Computed values

When a nearest-neighbor Li<sub>Ga</sub>–In<sub>Ga</sub> pair in wurtzite GaN (charge -1, spin 1/2, about Cs symmetry) is calculated with r²SCAN on HSE06 geometries, the net spin on all the Ga atoms is -0.03 electrons, the net spin on all the In atoms is 0.00 electrons, the net spin on all the Li atoms is 0.02 electrons and the net spin on all the N atoms is 1.01 electrons.
When an In atom (bonded to 5 O; to 6 O without the defect; 2.67 Å from the defect) at an O vacancy (charge 0; the missing O was bonded to 2 In, 1 Ga and 1 Zn; nearest metals Ga at 1.6 Å, In at 1.9 Å, Zn at 2.3 Å, In at 2.7 Å and Ga at 3.0 Å) in amorphous In-Ga-Zn oxide (In:Ga:Zn = 1:1:2) is calculated with r2SCAN (remark: such values missed their lab check, which had only other elements; a learned potential made the glass; includes a lasting rearrangement of the glass), the quadrupole coupling C_Q of ¹¹⁵In is 365 MHz and the field-gradient asymmetry η is 0.70.
We ran r²SCAN + harmonic transition-state theory on an unsaturated bond on a C atom bonded to three Si atoms, close to the interface of SiO<sub>2</sub> on the polar faces of 4H-SiC, model 3 (0.8 Å into the 4H-SiC from interface 2, the C face, (000-1), of 4H-SiC against SiO2, total charge +1, reaction: C-H + H in a bond of the channel → bare C + H2) (remark: one path at one site in one model; the bonds that change differ from those named; more than one step, with one saddle converged; a lower spin state wasn't relaxed; only H's modes are counted; no tunnelling; the same calculation in HSE06 missed its lab check) and found that its kinetic isotope effect on the forward rate, hydrogen over deuterium (at 125 °C) is 5.6, its kinetic isotope effect on the forward rate, hydrogen over deuterium (at 400 °C) is 2.5, its kinetic isotope effect on the reverse rate, hydrogen over deuterium (at 125 °C) is 2.2 and its kinetic isotope effect on the reverse rate, hydrogen over deuterium (at 400 °C) is 1.8.
When Hf(NMe2)4 on bare ZrN(100) (coverage 0.73 per nm², intact) is calculated with r²SCAN+rVV10, the shortest bond from adsorbate N to surface Zr is 2.40 Å, the shortest bond from adsorbate Hf to surface N is 2.33 Å, the largest change in Hf-N bond length on adsorption is 0.180 Å, the largest change in C-N bond length on adsorption is 0.022 Å and the largest change in C-H bond length on adsorption is -0.013 Å.
When the MoCl<sub>4</sub> + H<sub>2</sub>O<sub>2</sub> → Mo(OOH)Cl<sub>3</sub> + HCl TS (protolysis, gas phase) (triplet path) is calculated with ωB97X-D3(BJ), the H-Cl distance (forming bond) is 1.49 Å and the H-Cl Mayer bond order (forming bond) is 0.58.
We ran r²SCAN+rVV10 on anatase TiO2 with 1 La for Ti and 1 V for Ti in 16 formula units (lowest arrangement found, stress-free, space group P1) (remark: not checked against measurements) and found that its mean bond length of Ti is 1.943 Å, its effective coordination number of Ti is 5.7, its mean bond length of V is 1.783 Å, its effective coordination number of V is 4.4, its mean bond length of La is 2.311 Å and its effective coordination number of La is 5.7.
When the Si in-diffusion saddle point at the (110)-oriented Rh surface (1.6 Si atoms/nm², between its most stable site on the surface and that 2.15 to 4.3 Å deep) is calculated with rev-vdW-DF2 (remark: a whole plane shifted sideways, so it may depend on the slab's size; the saddle leads to a state with a displaced host atom), the largest displacement of a host atom is 1.12 Å and the strain energy of the host lattice is 4.50 eV.
We ran r2SCAN on an O atom (bonded to 2 In and 2 Zn; 2.41 Å from the defect) at interstitial H (charge -1; as H on metal; nearest metals Zn at 1.8 Å, In at 1.9 Å, In at 2.3 Å, Zn at 2.8 Å and Zn at 3.2 Å) in amorphous indium-zinc oxide (1:2 In:Zn) (remark: such values missed their lab check; a learned potential made the glass; usually not the lowest form at this charge; includes a lasting rearrangement of the glass) and found that its quadrupole coupling C_Q of ¹⁷O is 2.82 MHz and its field-gradient asymmetry η is 0.72.
When an O atom (of a hydroxyl; neighbours Zn at 1.97 Å (which has 4 O), Zn at 2.10 Å (3 O), Zn at 2.12 Å (4 O); H at 0.973 Å; 0.97 Å from the defect) at interstitial H (charge -1; as a hydroxyl; nearest metals Zn at 2.6 Å, Zn at 2.7 Å, Zn at 2.9 Å, Ga at 3.0 Å and In at 3.2 Å) in amorphous In-Ga-Zn-O (In:Ga:Zn = 1:3:6) is calculated with r2SCAN (remark: such values missed their lab check; a learned potential made the glass; it may ionize in a larger cell; metals trap two of the electrons, and in HSE06 such forms are almost never as stable as charge +1), the quadrupole coupling C_Q of ¹⁷O is -6.91 MHz and the field-gradient asymmetry η is 0.50.
We ran PBEsol on HSE06 geometries on a nearest-neighbor S<sub>C</sub>–N<sub>C</sub> pair in C (Fd-3m) (charge 0, spin 1/2, about Cs symmetry) (remark: this charge is never the stable one) and found that its net spin on all the C atoms is 0.77 electrons, its net spin on all the N atoms is 0.01 electrons and its net spin on all the S atoms is 0.22 electrons.
We ran HSE06 on Ga on Al's site near the interface of Al2O3 on GaN(0001) (1.1 Å into the amorphous Al2O3 from interface 2, the N face, (000-1), of GaN against Al2O3, at a site bonded to 1 N + 4 O) (remark: one site in one model) and found that its net spin moment (charge state 0) is 0.00 μB, its length of the Ga atom's shortest bond, to O (charge state 0) is 1.910 Å and its intrinsic atomic orbital (IAO) charge of the Ga atom (charge state 0) is 1.09 e.
When the decomposition of surface-bound COOH to surface-bound CO<sub>2</sub> and hydrogen adatom on Ir(100) is calculated with harmonic transition-state theory on optB88-vdW//rev-vdW-DF2 (remark: the same calculation in rev-vdW-DF2 missed its lab check on barriers), the log10 of the forward rate constant in s⁻¹ (200 °C) is 3.2, the log10 of the forward rate constant in s⁻¹ (300 °C) is 4.9, the log10 of the forward rate constant in s⁻¹ (400 °C) is 6.1 and the log10 of the backward rate constant in s⁻¹ (300 °C, per site at unit coverages) is 6.5.
When Al-site Ti at the Σ11 (113) symmetric grain boundary ([1-10] tilt axis) of L12-type Al<sub>3</sub>Sc (one solute atom per 1.11 nm²) is calculated with r2SCAN (remark: not checked against measurements), the Rice-Wang change in the work of separation per solute atom (negative if embrittling) (solute at its most stable site on either fracture surface) is 0.28 eV, the change in the work of separation per area (solute at its most stable site on either fracture surface) is 0.04 J/m² and the free-surface segregation energy from a substitutional site in bulk Al3Sc (negative if bound) (solute at its most stable site on either fracture surface) is -0.01 eV.
We ran HSE06 at r²SCAN's lattice on a nearest-neighbor N<sub>O</sub>–C<sub>O</sub> pair in m-ZrO<sub>2</sub> (charge +3, at a 3-fold site of O, C1 symmetry) and found that its bond length C-N (at the defect) is 1.171 Å.
When Cr<sub>i</sub> in zinc blende ZnS (F-43m) is calculated with HSE06, the distance from the Cr atom to its nearest neighbour, S (charge +2) is 2.53 Å and the distance from the Cr atom to its nearest neighbour, S (charge +1) is 2.40 Å.
We ran r2SCAN on centrosymmetric orthorhombic (Pbcn) Hf<sub>0.5</sub>Zr<sub>0.5</sub>O<sub>2</sub> with Ba dopants on 6.25% and W dopants on 6.25% of the metal sites (stress-free, one quasi-random Hf14Zr14Ba2W2O64 cell) (remark: not checked against measurements) and found that its calculated band gap (counting any defect levels) is 3.2 eV.